| Crystal | System | Method | Remark | Peak value of the total electron ionisation cross-section Q_ion [Å²] |
|---|---|---|---|---|
| gaseous InBr | name: indium monobromide | binary-encounter-Bethe (BEB) theory on Hartree-Fock orbitals with an ωB97M-V threshold | this method missed its lab check | 8.59 |
| gaseous GeMeCl2 | name: dichloro(methyl)germanium | binary-encounter-Bethe (BEB) theory on G0W0 levels//ωB97X-D3(BJ) | this method missed its lab check | 13.6 |
| gaseous Si(NMe2)(OMe)2 | name: (dimethylamido)dimethoxosilicon | binary-encounter-Bethe (BEB) theory on G0W0 levels//ωB97X-D3(BJ) | this method missed its lab check | 21.3 |
| gaseous InCl2(OSiMe3) | name: dichloro(trimethylsiloxo)indium | binary-encounter-Bethe (BEB) theory on G0W0 levels//ωB97X-D3(BJ) | this method missed its lab check | 24.7 |